Computed values

Al1 Fe3 Ge1 (R-3m, #166), (10-11)-oriented surface, 4.2 Å thin film by r²SCAN (remark: doubtful) → surface energy per unit area 1.71 J/m2